Simulation summary

Crystal, Space group, Method, Volume [Å3/atom]
tetragonal NaAuC2, P4/mmm, HSE06, 18.8
trigonal CoNi3Mn2, P3m1, PBEsol, 10.4